SnGeBi₄Te₈ [C2/m], -0.75% (001) biaxial strain; PBE; density of electronic states g(E) within roughly 0.4 eV on either side of the Fermi level: 0.448 states/eV per atom
TaNb₂TiCo₈ [P3m1], +1.5% strain along [0001], no Poisson relaxation; PBE; density of electronic states g(E) within roughly 0.4 eV on either side of the Fermi level: 1.518 states/eV per atom; spin polarization around the Fermi energy: -10.45 %; largest single-site spin moment (m_max): 0.825 μB; total energy per atom referenced to zero strain: 3.060 meV per atom; uniaxial stress (tension positive): 5.397 GPa
Zr₃Si₃P₈ [P-6], under 5 GPa pressure; PBE; density of electronic states g(E) within roughly 0.4 eV on either side of the Fermi level: 0.364 states/eV per atom
HfMoTi₂O₈ [Cmm2]; MS2; density of electronic states g(E) within roughly 0.4 eV on either side of the Fermi level: 0.190 states/eV per atom; spin polarization around the Fermi energy: 82.46 %; largest single-site spin moment (m_max): 1.465 μB
Ga₃V₃As₈ [P-6]; PBEsol; density of electronic states g(E) within roughly 0.4 eV on either side of the Fermi level: 0.493 states/eV per atom; spin polarization around the Fermi energy: 16.67 %; largest single-site spin moment (m_max): 0.263 μB
W₂TiVO₈ [Pmmm]; PBE (remark: doubtful); density of electronic states g(E) within roughly 0.4 eV on either side of the Fermi level: 0.609 states/eV per atom
TaWS₂Se₂ [P3m1], +1% biaxial strain in (0001), no Poisson relaxation; r2SCAN+D3(BJ); density of electronic states g(E) within roughly 0.4 eV on either side of the Fermi level: 0.321 states/eV per atom; total energy per atom referenced to zero strain: 3.034 meV per atom; half-trace of the in-plane stress tensor (compression negative): 2.530 GPa
W3ReS8 [P-6m2]; GFN1-xTB (tight binding) (remark: doubtful: it relaxed to a cell whose proportions differ from the given one's by over 8%); density of electronic states g(E) within roughly 0.4 eV on either side of the Fermi level: 0.196 states/eV per atom
CaCdZn10 [P6/mmm], +3.6% uniaxial strain along [11-20]; r2SCAN; density of electronic states g(E) within roughly 0.4 eV on either side of the Fermi level: 0.307 states/eV per atom; uniaxial stress (tension positive): 0.478 GPa
MgIn [Pm-3m]; WC; density of electronic states g(E) within roughly 0.4 eV on either side of the Fermi level: 0.376 states/eV per atom
Ru₂PtNi₉ [P4/mmm]; PBEsol; density of electronic states g(E) within roughly 0.4 eV on either side of the Fermi level: 1.525 states/eV per atom; spin polarization around the Fermi energy: -29.29 %; largest single-site spin moment (m_max): 1.028 μB
Fe₇Pt₄Ni₃ [Pm]; TPSS; density of electronic states g(E) within roughly 0.4 eV on either side of the Fermi level: 0.690 states/eV per atom; spin polarization around the Fermi energy: -36.89 %; largest single-site spin moment (m_max): 2.809 μB